Simulation summary

In5N4P [R3m], (11-20) surface, 7.2 Å film / r2SCAN meta-GGA / surface energy 1.00 J/m2
MoRh₂Al (110) [P4/mmm, tetragonal], 9.9 Å film / MACE-MPA-0 (machine-learned potential) / surface energy 2.31 J/m2